DFT results

Zr(OH)$_3$-NHZr(OH)$_3$ + HF reaction in water (Zr–N cleavage, cluster model of an oxidized Zr nitride surface), 3 additional explicit H₂O, etchant at 1 mol L⁻¹, path starting with binding of the new group at the metal center
functional: ωB97M-V/SMD//B3LYP-D4
remark: this method missed its lab check; includes the metal's uptake of water; the metal may hold too few waters; forms with a further bridge, which can be much lower, were left out
Gibbs energy of the intermediate relative to the separated reactants (with the bond whole and a new group other than water on the metal, 25 °C): -197.2 kJ/mol
Gibbs energy of the second transition state relative to the separated reactants (Zr-N breaks, 25 °C): -141.1 kJ/mol

wet-etch step in which aqueous H$_3$PO$_4$ breaks the Si-H bond of Si(OSiH$_3$)$_3$-H (cluster model for native oxide on silicon), 3 additional explicit H₂O, etchant at 1 mol L⁻¹, associative reaction path
functional: ωB97M-V/C-PCM//B3LYP-D4
remark: this method missed its lab check
Gibbs energy of the intermediate relative to the separated reactants (adduct, 25 °C): 56.2 kJ/mol